DFT results

According to r²SCAN, D022 TaNi3 (I4/mmm) has a net magnetic moment μ of 0.00 μB/atom.
According to r²SCAN, tetragonal BeGeAs2 (I-42d, tetragonal) has a volume per atom of 19.8 Å3/atom.
According to r²SCAN, hexagonal LaNbGe3 (P6_3/mmc, hexagonal) has a bulk elastic modulus of 109 GPa.
At the r²SCAN level, the (111) face of monoclinic MnIr5 (P2/m, monoclinic) shows a surface energy γ of 2.37 J/m2.